First-principles data

Cu4ZnAl (space group P3m1); DFT-r2SCAN; compression modulus 144 GPa
AgCuSe2 (space group C2/m); r²SCAN+rVV10; volume per atom 19.9 Å3/atom
tetragonal Pt$_{8}$V (space group I4/mmm), compare: elements; RPBE; RPBE equilibrium volume 15.56 Å3/atom; RPBE enthalpy of formation ΔH$_{f}$ at 0 K -0.273 eV atom⁻¹; RPBE max. site moment 0.00 μ_B
cubic SnPd$_{4}$Sc$_{3}$ (space group Im$\bar{3}$m); the RPA on formation and cohesion (on r²SCAN's orbitals); cohesive energy in the random-phase approximation 4.51 eV atom⁻¹
monoclinic IrScO$_{4}$ (space group P2/c); DFT-r2SCAN; formation energy from the elements -2.01 eV atom⁻¹
orthorhombic barium magnesium tetrafluoride (space group Cmc2$_{1}$); DFT-r2SCAN; compression modulus 61 GPa; vs experimental value: bulk modulus 60.65 GPa (orthorhombic, 293 K, adiabatic, Hill average of measured single-crystal constants, ultrasonic pulse)
Ag3NbSe4 (space group P-43m); r²SCAN+rVV10; theoretical VBM–CBM gap 1.57 eV
orthorhombic Fe$_{5}$B$_{6}$ (space group Cmmm); DFT-r2SCAN; volume per atom 7.8 Å3/atom